Simulation summary

Crystal  Symmetry  System  Method  Result
TiNbPt6  P4/mmm  -  PET-MAD-S 1.6 (machine-learned potential)  G<sub>Hill</sub> 115.4 GPa; modulus of elasticity (Hill average) 291.3 GPa; C<sub>11</sub> 350.4 GPa; C<sub>12</sub> 132.4 GPa; C<sub>13</sub> 130.5 GPa; C<sub>33</sub> 347.7 GPa
intermetallic CoGaSn  F-43m, no. 216  -  HSE06  density of states within about 0.2 eV of the Fermi energy 0.440 states/eV per atom; Fermi velocity averaged over the Fermi surface 9.233 10⁵ m/s
BeCd2ZnS4  R3m  +2.4% uniaxial strain along [11-20]  DD-RSH-CAM  calculated band gap 3.10 eV
Ba<sub>2</sub>PbSrO<sub>4</sub> (barium lead strontium oxide)  Cmmm, no. 65  -  r²SCAN  electron band mass 0.59 m₀
Sr<sub>2</sub>ZnCdO<sub>2</sub>Se<sub>2</sub>  Cm, no. 8  on the lattice of Sr2ZnCdO2Te2  PBEsol  static dielectric constant 14.6
Cu<sub>2</sub>CdVS<sub>2</sub>Se<sub>2</sub>  Fmm2, no. 42  on the lattice of Cu2CdSnS2Se2  PBEsol  softest optical mode frequency at q = 0 (negative if unstable) 60.46 cm⁻¹
Ga<sub>3</sub>Al<sub>5</sub>As<sub>8</sub> (gallium aluminum arsenide)  R3m, no. 160  on the lattice of Ga3Al5P8  r²SCAN  calculated E<sub>g</sub>^dir 2.097 eV
CdIn<sub>2</sub>SiAs<sub>3</sub>P  Cm, no. 8  -  HSE06  heat of formation -0.28 eV per atom
Ca<sub>8</sub>N<sub>4</sub>Se  F-43m, no. 216  -  PET-OMat-S (machine-learned potential)  C<sub>11</sub> 64.00 GPa; C<sub>12</sub> 41.11 GPa; C<sub>44</sub> -6.32 GPa
Li<sub>2</sub>SnO<sub>3</sub> (lithium tin oxide)  Cmmm, no. 65  -1.2% uniaxial strain along [100]  PBEsol  softest optical mode frequency at q = 0 (negative if unstable) 213.3 cm⁻¹
Ti<sub>2</sub>Nb<sub>2</sub>CN<sub>3</sub>  P4mm, no. 99  -  r²SCAN  heat of formation -1.40 eV per atom
SnSi3  Cm  -  LDA  calculated band gap 0.25 eV